Formula, Case, Theory, Remark, Quadrupole coupling C_Q of ¹⁷O [MHz]
low-density amorphous structure of InGaZnO4 at 5.53 grams per cubic centimetre, "O atom (bonded to 2 Ga and 1 Zn; 3.76 Å from the defect) at an O vacancy (charge 0; the missing O was bonded to 1 Ga and 3 Zn; nearest metals Zn at 1.7 Å, Ga at 1.8 Å, Zn at 2.2 Å, Zn at 3.3 Å and Zn at 3.5 Å)", LAK on r2SCAN geometries, such values missed their lab check; a learned potential made the glass, 5.26